{"formula": "HfO₂ in the monoclinic P21/c phase with cation-site fractions of 3.12% Al and 3.12% Sc and a compensating O-site vacancy fraction of 1.56%", "case": "zero stress, one Hf₃₀AlScO₆₃ special quasirandom structure (SQS)", "xc": "HSE06 on r2SCAN+rVV10 geometries", "remark": "not checked against measurements", "theoretical energy band gap (counting any defect levels) [eV]": 5.47}